First-principles data

r2SCAN predicts that Cr₆AlSi (Pm3̄, cubic) (remark: metallic, and in good metals electrons carry most of the heat) has a bulk over shear modulus of 0.69, a longitudinal sound speed of 6.35 km/s, a transverse sound speed of 4.47 km/s, a mean sound speed of 4.85 km/s, a Debye temperature of 624 K and a minimum lattice thermal conductivity of 1.6 W/(m K).
r2SCAN predicts that Rb2InRhO4 (P-3m1) has an electrons per atom (filled shells, Rh 4d) of 7.4, a band centre from the valence band top (filled shells, Rh 4d) of -2.25 eV, an electrons per atom (filled shells, O 2p) of 5.0 and a band centre from the valence band top (filled shells, O 2p) of -3.39 eV.
r2SCAN gives HfV₆P₄ (P6̄m2, hexagonal) a resistivity times mean free path along worst axis of 32.4 ×10⁻¹⁶ Ω m² and a spin polarisation of current of 7 %.
r2SCAN predicts that Nb₄Cr₂Si₅ (Ibam, orthorhombic) has a formation energy of -0.53 eV/atom.
r²SCAN+U+rVV10 predicts that MgFe₂Br₈ (C2/m, monoclinic) has a largest spin moment within a sphere of 3.85 μB.
r2SCAN gives MnGa₂S₄ (I4̄, tetragonal) a field gradient Vzz (Mn) of 1.95 ×10²¹ V/m², a field gradient's asymmetry (Mn) of 0.00, a quadrupole coupling size (Mn) of 15.6 MHz, a highest NQR line (Mn) of 4.67 MHz, a field gradient Vzz (S) of -9.82 ×10²¹ V/m² and a field gradient's asymmetry (S) of 0.73.
r²SCAN+U gives In₃UBr₂Cl₆ (C2/m, monoclinic) a mean electron effective mass of 0.69 m_e.
r2SCAN predicts that LaIrGeP (P4/nmm, tetragonal) has an interband ε2 (3 eV) of 12 and an interband ε2 (5 eV) of 10.
r²SCAN+rVV10 shifted to the HSE06 gap gives C18H17N3O (P21) an onset of direct absorption at 1 per μm of 3.73 eV, a calculated onset above band gap of 0.02 eV, an onset of direct absorption at 10 per μm of 3.73 eV, a direct absorption at 589 nm of 0.00 per μm and an efficiency of an ideal solar cell 0.5 μm thick by direct absorption of 0.4 %.
r2SCAN gives Y₃Au₂Ge₄ (C2/m, monoclinic) (remark: metallic, and in good metals electrons carry most of the heat) a bulk over shear modulus of 2.00, a longitudinal sound speed of 4.35 km/s, a transverse sound speed of 2.38 km/s, a mean sound speed of 2.66 km/s, a Debye temperature of 285 K and a minimum lattice thermal conductivity of 0.66 W/(m K).
r2SCAN predicts that HfFe₄Pt (F4̄3m, cubic) has a site moments (Hf) of -0.43 μB, a site moments (Fe) of 2.63 μB and a site moments (Pt) of 0.33 μB.
r²SCAN+U predicts that MnV(PO₄)₂F₂ (P1̄, triclinic) has a shear modulus of 39.5 GPa, a Young's modulus of 96.9 GPa, a Poisson ratio of 0.23, a density of 3.33 g/cm³, a hydrostatic bulk modulus of 54.9 GPa and a universal anisotropy index of 2.9.
r²SCAN+rVV10 predicts that AgI₂Br₄ (P1, triclinic) has a plasma frequency of 1.99 eV, a rms Fermi velocity of 4.30 ×10⁵ m/s, a resistivity times mean free path of 55.3 ×10⁻¹⁶ Ω m², a lowest plasma frequency of 0.37 eV, a highest plasma frequency of 3.20 eV and a resistivity times mean free path along best axis of 21.8 ×10⁻¹⁶ Ω m².
r2SCAN gives Hf₅Rh₃ (P4/mmm, tetragonal) a formation energy of -0.71 eV/atom.
r2SCAN predicts that La₂Rh₃IrGe₄ (P4̄m2, tetragonal) has an interband ε2 (3 eV) of 11 and an interband ε2 (5 eV) of 8.7.
r2SCAN predicts that ZnGa₃As₄ (I4̄2m, tetragonal) has a plasma frequency of 3.77 eV, a rms Fermi velocity of 6.44 ×10⁵ m/s, a resistivity times mean free path of 23.2 ×10⁻¹⁶ Ω m², a lowest plasma frequency of 3.73 eV, a highest plasma frequency of 3.79 eV and a resistivity times mean free path along best axis of 22.9 ×10⁻¹⁶ Ω m².